Computed values

According to OFR2, CrHgF₆ [R-3, no. 148] has a largest spin moment on one atom of 1.943 μB.